Simulation summary

According to r2SCAN meta-GGA, In substituting for Si (next to 4 Si) in SnSi3 (P-6m2) (1 in 24) (remark: doubtful: the k-mesh, or the interpolation on it, may be too coarse) has a density of states within about 0.4 eV of the Fermi level of 0.088 states/eV per atom.
According to PBE+D4, the (11-20) surface plane of β-tellurium trioxide (5.1 Å film) (remark: doubtful: it includes the strain energy of another functional's geometry) has a surface energy of 1.12 J/m2.
According to MACE-MPA-0 (machine-learned potential), tin-site aluminum (Al_Sn) (9-fold site) in NaSn5 (P-42_1m) (1 in 20) has a substitution energy of 0.55 eV.
According to PBE+D3(BJ), aluminum antimonide (F-43m) has a longitudinal speed of sound in a polycrystal of 4.793 km/s, a transverse speed of sound in a polycrystal of 2.686 km/s and an elastic Debye temperature of 288.2 K. As measured, AlSb (F-43m) has a longitudinal speed of sound of 4.85 km/s (298 K), a transverse speed of sound of 2.84 km/s and a Debye temperature of 294 K.
According to GGA-PBEsol, half-Heusler LuNiBi has a calculated gap between filled and empty levels of 0.103 eV.
At the r2SCAN meta-GGA level, a neutral antimony monovacancy (V_Sb) (site 2 of 2) in Mg3Sb2P4 (P-43m) (36-atom cell) shows a density of states within about 0.4 eV of the Fermi level of 0.169 states/eV per atom.
According to Stillinger-Weber (force field), ordered HgSe0.25S0.75 (P-43m) has an elastic Debye temperature of 192.2 K.
At the HSE06@PBE level, the (010) surface plane of Ga2AlPAs2 (Imm2) (8.0 Å film) shows an electron affinity of 3.76 eV.
According to DFT-LDA, the (11-20) surface plane of Ga2AlSb3 (P3m1) (8.6 Å film) has an electron affinity of 4.28 eV.
According to GGA-PBEsol, the (11-20) surface plane of MnFeNi (P3m1) (3.6 Å film) (remark: doubtful) has a work function of 4.55 eV.
At the DFT-LDA level, the (11-20) surface plane of ZrMoN2 (P-6m2) (4.5 Å film) shows a density of states within about 0.2 eV of the Fermi level of 0.616 states/eV per atom.
At the revPBE level, a two-dimensional crystal of ordered CrI2.5Cl0.5 shows a net magnetic moment of 0.75 μB/atom.
At the DFT-LDA level, the (11-20) surface plane of PtSeTe (P3m1) (7.8 Å film) (remark: doubtful: it includes the strain energy of another functional's geometry) shows a surface energy of 1.14 J/m2.
At the SevenNet-0+D3(BJ) (machine-learned potential) level, ZnCdP2O6 (R3) shows a formation energy of -1.52 eV/atom.
At the GGA-PBE level, the (010) surface plane of HfVSi4 (Amm2) (3.6 Å film) shows a calculated band gap of 0.00 eV.
According to GGA-PBEsol, a slab model of the (110) surface of LaCu2In (about 7 Å thick) has a density of states within about 0.2 eV of the Fermi level of 0.636 states/eV per atom.